formula & symmetry & case & method & computed lowest direct band-gap energy E_dir [eV] \\
\hline
Al3As2Sb & P3m1, no. 156 & - & MS2 & 1.320 \\
monoclinic Ba2BiSbO6 & - & uniaxially strained by +2% along [100] & r2SCAN meta-GGA & 3.259 \\